Computed values

## Zr3IrCoNiAl3 [P-62m]
DFT-r2SCAN results
ρ: 7.551 g/cm^3
mean nearest-neighbor separation: 2.583 angstrom
length of lattice vector a: 7.030 angstrom
c: 6.827 angstrom

## IrTl2PO8 [Cmmm]
DFT-r2SCAN results
ρ: 8.942 g/cm^3
mean nearest-neighbor separation: 1.839 angstrom
length of lattice vector a: 6.689 angstrom
unit-cell edge length b: 6.959 angstrom
c: 6.063 angstrom
average nearest-neighbor distance at the 6-coordinate P site: 1.732 angstrom

## Mo3Sn2S3Se7 [P3m1]
r²SCAN+rVV10 results
ρ: 5.915 g/cm^3
mean nearest-neighbor separation: 2.556 angstrom
length of lattice vector a: 3.542 angstrom
c: 30.34 angstrom
average nearest-neighbor distance at the 6-coordinate Mo site: 2.524 angstrom

## MgFeCl6 [R-3]
DFT-r2SCAN results
ρ: 2.801 g/cm^3
mean nearest-neighbor separation: 2.353 angstrom
length of lattice vector a: 6.036 angstrom
c: 16.50 angstrom
average nearest-neighbor distance at the 2-coordinate Cl site: 2.417 angstrom

## CrMo2Mn6Si3 [C2/m]
DFT-r2SCAN results
ρ: 7.922 g/cm^3
mean nearest-neighbor separation: 2.437 angstrom
length of lattice vector a: 8.094 angstrom
unit-cell edge length b: 5.628 angstrom
c: 6.326 angstrom
lattice angle β of the conventional cell: 106.9 °

## Ir3NiSi2 [Fmmm]
DFT-r2SCAN results
ρ: 13.41 g/cm^3
mean nearest-neighbor separation: 2.387 angstrom
length of lattice vector a: 7.805 angstrom
unit-cell edge length b: 7.880 angstrom
c: 11.14 angstrom

## CaMgTl2Al [I-4m2]
DFT-r2SCAN results
ρ: 6.524 g/cm^3
mean nearest-neighbor separation: 2.959 angstrom
length of lattice vector a: 4.486 angstrom
c: 12.65 angstrom
average nearest-neighbor distance at the 5-coordinate Tl site: 2.838 angstrom

## YPt2Ge2 [I4/mmm]
DFT-PBEsol results
ρ: 11.42 g/cm^3
mean nearest-neighbor separation: 2.612 angstrom
length of lattice vector a: 4.278 angstrom
c: 9.919 angstrom
average nearest-neighbor distance at the 16-coordinate Y site: 3.266 angstrom

## VCoGe [I4mm]
DFT-PBEsol results
ρ: 8.373 g/cm^3
mean nearest-neighbor separation: 2.453 angstrom
length of lattice vector a: 2.731 angstrom
c: 9.708 angstrom
average nearest-neighbor distance at the 14-coordinate V site: 2.703 angstrom

## WRu4Al3 [Cmmm]
DFT-r2SCAN results
ρ: 10.14 g/cm^3
mean nearest-neighbor separation: 2.593 angstrom
length of lattice vector a: 6.019 angstrom
unit-cell edge length b: 12.08 angstrom
c: 6.027 angstrom
average nearest-neighbor distance at the 8-coordinate W site: 2.615 angstrom

## HfVSe4 [P2_1/m], ↑↓↑↓ spin stacking of (010) planes
rev-vdW-DF2 results
ρ: 6.807 g/cm^3
mean nearest-neighbor separation: 2.546 angstrom

## Ru2RhAl4 [R-3m]
DFT-r2SCAN results
ρ: 6.686 g/cm^3
mean nearest-neighbor separation: 2.507 angstrom
length of lattice vector a: 4.200 angstrom
c: 20.14 angstrom
average nearest-neighbor distance at the 11-coordinate Ru site: 2.661 angstrom

## GaGdO3 [Cmcm]
DFT-PBEsol results
ρ: 8.287 g/cm^3
mean nearest-neighbor separation: 2.069 angstrom
length of lattice vector a: 3.113 angstrom
unit-cell edge length b: 9.833 angstrom
c: 7.199 angstrom
average nearest-neighbor distance at the 6-coordinate Gd site: 2.373 angstrom

## KAg2TlSe2 [P-3m1]
DFT-PBEsol results
ρ: 6.645 g/cm^3
mean nearest-neighbor separation: 2.834 angstrom
length of lattice vector a: 4.460 angstrom
c: 8.952 angstrom
average nearest-neighbor distance at the 12-coordinate K site: 3.498 angstrom

## Ag4Cu3Al [I4/mmm]
DFT-r2SCAN results
ρ: 9.112 g/cm^3
mean nearest-neighbor separation: 2.718 angstrom
length of lattice vector a: 3.957 angstrom
c: 15.11 angstrom
average nearest-neighbor distance at the 12-coordinate Ag site: 2.756 angstrom

## BaAg4Se3 [Cmcm]
DFT-r2SCAN results
ρ: 6.910 g/cm^3
mean nearest-neighbor separation: 2.720 angstrom
length of lattice vector a: 4.486 angstrom
unit-cell edge length b: 15.26 angstrom
c: 11.32 angstrom
average distance from the Ag site to the atoms in its nearest-neighbour shell: 2.919 angstrom

## Li2MgI4 [Imma]
DFT-HSE06 results
ρ: 4.264 g/cm^3
mean nearest-neighbor separation: 2.896 angstrom
length of lattice vector a: 8.591 angstrom
unit-cell edge length b: 8.604 angstrom
c: 11.50 angstrom

## RbNaCdTe2 [P2/m]
DFT-PBEsol results
ρ: 4.553 g/cm^3
mean nearest-neighbor separation: 3.101 angstrom

## Zr3Ge [Pm-3n]
DFT-PBEsol results
ρ: 7.260 g/cm^3
mean nearest-neighbor separation: 2.785 angstrom
length of lattice vector a: 5.411 angstrom
average nearest-neighbor distance at the 14-coordinate Zr site: 3.144 angstrom

## Pt4Mn3Fe [I4/mmm]
DFT-PBEsol results
remark: not the ground state
ρ: 14.85 g/cm^3
mean nearest-neighbor separation: 2.671 angstrom
length of lattice vector a: 5.567 angstrom
c: 7.225 angstrom
average nearest-neighbor distance at the 12-coordinate Pt site: 2.709 angstrom

## Cu3In2 [Cmce]
DFT-r2SCAN results
ρ: 8.608 g/cm^3
mean nearest-neighbor separation: 2.520 angstrom
length of lattice vector a: 5.162 angstrom
unit-cell edge length b: 8.472 angstrom
c: 7.415 angstrom
shortest Cu–X distance (X any atom): 2.425 angstrom

## Zr2WTi2C5 [R3m], 12% unlike-species pairs, R3m ordering
DFT-r2SCAN results
ρ: 7.682 g/cm^3
mean nearest-neighbor separation: 2.218 angstrom
length of lattice vector a: 3.173 angstrom
c: 77.66 angstrom

## SrCu2SiS4 [P-42c]
DFT-r2SCAN results
ρ: 3.635 g/cm^3
mean nearest-neighbor separation: 2.289 angstrom
length of lattice vector a: 5.444 angstrom
c: 11.44 angstrom
experiment: SrCu2SiS4 (trigonal): density 3.825 g/cm³ (from X-ray cell)

## CaAgPb2 [P4/nmm]
DFT-PBEsol results
ρ: 9.089 g/cm^3
mean nearest-neighbor separation: 3.103 angstrom
length of lattice vector a: 4.675 angstrom
c: 9.404 angstrom
average distance from the Pb site to the atoms in its nearest-neighbour shell: 3.356 angstrom